Computed values

Formula  Symmetry  Method  Result
indium gallium aluminum nitride InGaAl2N4  P3m1  PBE  lattice constant a 3.254 Å; cell length c 10.64 Å; volumetric mass density 5.010 g/cm^3; mean nearest-neighbour (NN) spacing 1.946 Å; shortest interatomic contact 1.880 Å
HfWS$_{2}$Se$_{2}$  P3m1, No. 156  rVV10  lattice constant a 3.455 Å; cell length c 12.70 Å